Relaxed structures from a DFT study of C on Si's site next to interstitial F in Si (Fd-3m)

They can include metastable forms and reference structures, such as a clean host or a free molecule. Learned potentials proposed many of the starting structures, and made any amorphous part.

A periodic cell (CFSi215, net moment 1 μB), relaxed in HSE06:
217
Lattice="16.3327 0 0 0 0 16.3327 0 -16.3327 0" pbc="T T T"
Si 0.683 -15.656 0.68
Si 6.107 -15.656 0.668
Si 11.571 -15.652 0.68
Si 3.394 -12.935 0.674
Si 8.846 -12.932 0.681
Si 14.292 -12.928 0.683
Si 0.674 -10.221 0.666
Si 6.122 -10.209 0.679
Si 11.571 -10.206 0.683
Si 3.397 -7.486 0.68
Si 8.847 -7.484 0.679
Si 14.296 -7.471 0.665
Si 0.677 -4.759 0.672
Si 6.123 -4.762 0.68
Si 11.575 -4.763 0.676
Si 3.4 -2.041 0.673
Si 8.849 -2.038 0.676
Si 14.295 -2.039 0.675
Si 4.76 -14.294 2.04
Si 10.211 -14.294 2.045
Si 15.655 -14.294 2.042
Si 2.037 -11.572 2.04
Si 7.486 -11.57 2.042
Si 12.935 -11.567 2.045
Si 4.762 -8.847 2.041
Si 10.209 -8.847 2.041
Si 15.652 -8.847 2.041
Si 2.036 -6.122 2.041
Si 7.486 -6.124 2.041
Si 12.935 -6.127 2.039
Si 4.759 -3.4 2.042
Si 10.211 -3.401 2.039
Si 15.655 -3.4 2.041
Si 2.048 -0.681 2.042
Si 7.476 -0.681 2.042
Si 12.936 -0.681 2.042
Si 3.401 -15.653 3.408
Si 8.85 -15.657 3.407
Si 14.295 -15.655 3.407
Si 0.678 -12.935 3.409
Si 6.123 -12.933 3.402
Si 11.576 -12.932 3.407
Si 3.397 -10.207 3.401
Si 8.847 -10.21 3.404
Si 14.296 -10.222 3.416
Si 0.674 -7.472 3.415
Si 6.122 -7.485 3.403
Si 11.571 -7.489 3.4
Si 3.393 -4.759 3.408
Si 8.846 -4.762 3.401
Si 14.292 -4.766 3.4
Si 0.683 -2.038 3.403
Si 6.106 -2.039 3.414
Si 11.571 -2.042 3.403
Si 2.043 -14.295 4.768
Si 7.489 -14.294 4.766
Si 12.941 -14.291 4.772
Si 4.764 -11.569 4.763
Si 10.211 -11.572 4.766
Si 15.647 -11.601 4.795
Si 12.935 -8.851 4.761
Si 2.037 -8.846 4.766
Si 7.486 -8.848 4.764
Si 4.76 -6.124 4.764
Si 10.209 -6.129 4.76
Si 15.655 -6.094 4.794
Si 2.035 -3.397 4.778
Si 7.48 -3.401 4.761
Si 12.933 -3.411 4.758
Si 4.74 -0.682 4.792
Si 10.223 -0.681 4.778
Si 15.664 -0.679 4.769
Si 6.125 -15.654 6.129
Si 11.603 -15.658 6.143
Si 0.68 -15.643 6.14
Si 3.402 -12.93 6.124
Si 8.854 -12.938 6.132
Si 0.678 -10.215 6.129
Si 6.123 -10.208 6.127
Si 11.576 -10.213 6.126
Si 3.394 -7.48 6.129
Si 8.846 -7.487 6.126
Si 14.292 -7.489 6.122
Si 6.117 -4.761 6.127
Si 11.565 -4.768 6.12
Si 8.843 -2.045 6.121
Si 14.293 -2.049 6.11
Si 14.308 -12.992 6.186
Si 0.668 -4.707 6.182
Si 3.359 -2.035 6.17
Si 4.766 -14.292 7.486
Si 10.227 -14.299 7.493
Si 2.043 -11.574 7.489
Si 7.489 -11.572 7.488
Si 12.941 -11.578 7.485
Si 10.211 -8.851 7.488
Si 4.76 -8.846 7.488
Si 15.655 -8.848 7.489
Si 2.036 -6.111 7.492
Si 7.481 -6.127 7.488
Si 12.932 -6.132 7.477
Si 4.756 -3.397 7.491
Si 10.201 -3.41 7.478
Si 7.493 -0.68 7.49
Si 12.994 -0.683 7.494
Si 15.646 -14.392 7.586
Si 15.643 -3.318 7.572
Si 1.979 -0.676 7.551
Si 3.398 -15.649 8.843
Si 0.68 -12.946 8.837
Si 6.125 -12.935 8.848
Si 3.401 -10.214 8.847
Si 14.295 -10.213 8.849
Si 0.683 -7.486 8.85
Si 6.107 -7.474 8.85
Si 11.571 -7.486 8.846
Si 8.844 -4.767 8.844
Si 14.293 -4.781 8.838
Si 11.583 -2.072 8.82
Si 6.124 -2.039 8.849
Si 8.861 -15.661 8.855
Si 11.603 -12.949 8.852
Si 8.85 -10.213 8.851
Si 3.359 -4.717 8.853
Si 14.433 -15.896 9.09
Si 0.511 -1.835 9.052
Si 1.979 -14.357 10.202
Si 7.493 -14.296 10.207
Si 12.994 -14.3 10.21
Si 4.74 -11.598 10.209
Si 10.223 -11.584 10.207
Si 15.664 -11.575 10.206
Si 2.048 -8.848 10.208
Si 7.476 -8.848 10.208
Si 12.936 -8.848 10.208
Si 4.74 -6.097 10.206
Si 10.221 -6.114 10.208
Si 15.665 -6.12 10.21
Si 7.492 -3.4 10.209
Si 12.991 -3.405 10.206
Si 1.979 -3.337 10.212
Si 4.758 -0.681 10.208
Si 10.242 -0.682 10.209
F 13.293 -0.694 10.22
C 15.749 -0.678 10.204
Si 14.412 -1.781 11.308
Si 0.511 -15.858 11.362
Si 6.124 -15.655 11.566
Si 11.583 -15.625 11.599
Si 3.359 -12.976 11.562
Si 8.843 -12.927 11.571
Si 14.293 -12.916 11.576
Si 0.683 -10.209 11.565
Si 6.106 -10.22 11.565
Si 11.571 -10.209 11.569
Si 3.4 -7.479 11.568
Si 8.849 -7.482 11.564
Si 14.295 -7.481 11.566
Si 6.124 -4.76 11.567
Si 0.677 -4.744 11.578
Si 11.6 -4.75 11.565
Si 3.397 -2.045 11.572
Si 8.859 -2.034 11.561
Si 15.643 -14.378 12.844
Si 15.638 -3.294 12.821
Si 4.756 -14.297 12.924
Si 10.201 -14.284 12.937
Si 2.035 -11.584 12.923
Si 7.48 -11.567 12.928
Si 12.933 -11.564 12.938
Si 4.759 -8.848 12.927
Si 10.211 -8.844 12.928
Si 15.655 -8.847 12.927
Si 2.041 -6.119 12.925
Si 7.488 -6.123 12.927
Si 12.94 -6.118 12.932
Si 4.766 -3.403 12.929
Si 10.226 -3.397 12.924
Si 1.979 -0.686 12.863
Si 7.492 -0.682 12.926
Si 12.991 -0.679 12.932
Si 3.359 -15.659 14.244
Si 0.668 -12.987 14.234
Si 14.308 -4.698 14.225
Si 8.844 -15.649 14.293
Si 14.293 -15.644 14.308
Si 6.117 -12.933 14.287
Si 11.565 -12.926 14.295
Si 3.393 -10.214 14.286
Si 8.846 -10.207 14.289
Si 14.292 -10.206 14.292
Si 0.677 -7.478 14.285
Si 6.123 -7.486 14.288
Si 11.575 -7.482 14.289
Si 3.401 -4.763 14.29
Si 8.854 -4.757 14.284
Si 0.677 -2.051 14.271
Si 6.124 -2.04 14.286
Si 11.6 -2.038 14.276
Si 2.036 -14.298 15.637
Si 15.655 -11.6 15.621
Si 2.036 -8.847 15.648
Si 10.211 -6.123 15.65
Si 15.646 -6.091 15.618
Si 2.041 -3.398 15.646
Si 7.488 -3.401 15.649
Si 12.94 -3.405 15.645
Si 4.74 -0.679 15.623
Si 10.221 -0.681 15.64
Si 15.665 -0.683 15.647
Si 7.481 -14.294 15.654
Si 12.932 -14.283 15.659
Si 4.76 -11.57 15.651
Si 10.209 -11.566 15.656
Si 7.486 -8.847 15.651
Si 12.935 -8.845 15.654
Si 4.763 -6.125 15.652
